With DFT-PBEsol, we obtain for a two-dimensional crystal of BiSb3Se2Te4 (uniaxial Δa/a_0 = +0.5%, with a the shortest lattice vector) a transverse strain in the plane of -0.120 %. Calculations on a two-dimensional crystal of SnHgTeSe (in-plane uniaxial ε = -1.5%, ⊥ shortest lattice translation) with DFT-PBE yield a transverse strain in the plane of 0.810 %. With DFT-PBEsol, we obtain for a two-dimensional crystal of Ga4Te2SeS (uniaxial Δa/a_0 = -1%, with a the shortest lattice vector) a transverse strain in the plane of 0.222 %. Calculations on a two-dimensional crystal of Bi2AsSb3Se4Te5 (uniaxial Δa/a_0 = +1.2%, with a the shortest lattice vector) with DFT (LDA) yield a transverse strain in the plane of -0.304 %. Calculations on a two-dimensional crystal of zirconium tin selenide (ZrSnSe4) (in-plane uniaxial ε = +2%, ⊥ shortest lattice translation) with DFT-PBEsol yield a transverse strain in the plane of -0.367 %. With DFT-PBEsol, we obtain for a two-dimensional crystal of molybdenum vanadium sulfide (MoVS4) (in-plane uniaxial ε = -1%, ⊥ shortest lattice translation) a transverse strain in the plane of 0.248 %. Calculations on a two-dimensional crystal of ordered In0.5Ga0.5Se (uniaxial Δa/a_0 = +0.8%, with a the shortest lattice vector) with DFT-PBEsol yield a transverse strain in the plane of -0.217 %. With DFT-PBEsol, we obtain for a sheet of HfVSe4 (-1% uniaxial strain along a shortest lattice vector) a transverse strain in the plane of 0.162 %. Calculations on a two-dimensional crystal of WReS3Se (in-plane uniaxial ε = +3%, ⊥ shortest lattice translation) with DFT-PBE yield a transverse strain in the plane of -0.731 %. Calculations on a two-dimensional crystal of CoTiO2Br2 (in-plane uniaxial ε = -2%, ⊥ shortest lattice translation) with DFT-PBEsol yield a transverse strain in the plane of 0.617 %. Calculations on a sheet of WSeTe (+1% uniaxial strain along a shortest lattice vector) with DFT-PBEsol yield a transverse strain in the plane of -0.172 %. Calculations on a sheet of HfTaSe4 (+2% uniaxial strain in its plane, at right angles to a shortest lattice vector) with DFT-PBE yield a transverse strain in the plane of -0.341 %.